First-principles data

With DFT (r2SCAN), we obtain for Ga27As25N2 (R3m) an electronic density of states at the Fermi level N(E_F) of 0.003 per eV per atom.
With r2SCAN+U, we obtain for RbMg4Mn6O15 (Im-3m) an electronic density of states at the Fermi level N(E_F) of 0.045 per eV per atom.
Calculations on La2Pd3AgAs4 (P-4m2) with DFT (r2SCAN) yield an electronic density of states at the Fermi level N(E_F) of 0.33 per eV per atom.
With DFT (r2SCAN), we obtain for CaPd2Ag (P4/mmm) an electronic density of states at the Fermi level N(E_F) of 0.27 per eV per atom.
With DFT (r2SCAN), we obtain for Mg2CuGa2 (C2/m) an electronic density of states at the Fermi level N(E_F) of 0.33 per eV per atom.
With DFT (r2SCAN), we obtain for LaY2Mg3Ir2Pt (Amm2) an electronic density of states at the Fermi level N(E_F) of 0.50 per eV per atom.
Calculations on Zr2Co3Al (P63/mmc) with DFT (r2SCAN) yield an electronic density of states at the Fermi level N(E_F) of 0.75 per eV per atom.
Calculations on La3Y2Au3 (Immm) with DFT (r2SCAN) yield an electronic density of states at the Fermi level N(E_F) of 0.85 per eV per atom.
With r2SCAN+rVV10, we obtain for Cr3Se4 (P-3m1) an electronic density of states at the Fermi level N(E_F) of 0.31 per eV per atom.
Calculations on PrAgPb (P63mc) with DFT (r2SCAN) yield an electronic density of states at the Fermi level N(E_F) of 0.13 per eV per atom.
Calculations on VRh4Zn3 (R-3m) with DFT (r2SCAN) yield an electronic density of states at the Fermi level N(E_F) of 0.40 per eV per atom.
Calculations on FeCr2IrO8 (Cmmm) with r2SCAN+U yield an electronic density of states at the Fermi level N(E_F) of 0.43 per eV per atom.
Calculations on Y5Rh3 (P4/ncc) with DFT (r2SCAN) yield an electronic density of states at the Fermi level N(E_F) of 0.67 per eV per atom.
Calculations on La2Rh4ZnSi3 (P-4m2) with DFT (r2SCAN) yield an electronic density of states at the Fermi level N(E_F) of 0.64 per eV per atom.
With DFT (r2SCAN), we obtain for ordered BaIn2.5Ga1.5 (P-4m2) an electronic density of states at the Fermi level N(E_F) of 0.22 per eV per atom.
With DFT (r2SCAN), we obtain for Y2Co2Al (Immm) an electronic density of states at the Fermi level N(E_F) of 0.42 per eV per atom.
Calculations on Pd5Zn2In (I4/mmm) with DFT (r2SCAN) yield an electronic density of states at the Fermi level N(E_F) of 0.28 per eV per atom.
Calculations on Ca2FeNi3As4 (P-4m2) with DFT (r2SCAN) yield an electronic density of states at the Fermi level N(E_F) of 0.48 per eV per atom.
With DFT (r2SCAN), we obtain for Ti2Co2Au (P4/mbm) an electronic density of states at the Fermi level N(E_F) of 0.60 per eV per atom.
Calculations on V8C2N (C2/m) with DFT (r2SCAN) yield an electronic density of states at the Fermi level N(E_F) of 0.58 per eV per atom.
Calculations on Sc4Ni3Rh (Pmmm) with DFT (r2SCAN) yield an electronic density of states at the Fermi level N(E_F) of 0.61 per eV per atom.
Calculations on La2RhPd4Sb3 (P-4m2) with DFT (r2SCAN) yield an electronic density of states at the Fermi level N(E_F) of 0.69 per eV per atom.
Calculations on NbPt5Cu (P4/mmm) with DFT (r2SCAN) yield an electronic density of states at the Fermi level N(E_F) of 0.88 per eV per atom.
Calculations on Zr3Al2N (P4132) with DFT (r2SCAN) yield an electronic density of states at the Fermi level N(E_F) of 0.45 per eV per atom.
With DFT (r2SCAN), we obtain for Cr4Mn5Al (P4/mmm) an electronic density of states at the Fermi level N(E_F) of 0.61 per eV per atom.
With DFT (r2SCAN), we obtain for SrNi2Sb2 (P4/nmm) an electronic density of states at the Fermi level N(E_F) of 0.60 per eV per atom.
With DFT (r2SCAN), we obtain for LuOs2Si2 (I4/mmm) an electronic density of states at the Fermi level N(E_F) of 0.53 per eV per atom.
Calculations on LaRuIrSi2 (I-4m2) with DFT (r2SCAN) yield an electronic density of states at the Fermi level N(E_F) of 0.45 per eV per atom.
With DFT (r2SCAN), we obtain for Cu4Zn2Ge (Cmmm) an electronic density of states at the Fermi level N(E_F) of 0.29 per eV per atom.
With DFT (r2SCAN), we obtain for CaAu2In2 (P21/m) an electronic density of states at the Fermi level N(E_F) of 0.29 per eV per atom.
Calculations on Ti5RhPd4 (P4/mmm) with DFT (r2SCAN) yield an electronic density of states at the Fermi level N(E_F) of 0.88 per eV per atom.
Calculations on Ba4SrZn (P4/mmm) with DFT (r2SCAN) yield an electronic density of states at the Fermi level N(E_F) of 0.62 per eV per atom.